First-principles data

Hf3ZrO8 (space group Pm) was studied in DFT-r2SCAN, where its mean Hf–neighbor distance (9 nearest neighbors) equals 2.257 Å and its mean Zr–neighbor distance (9 nearest neighbors) equals 2.268 Å.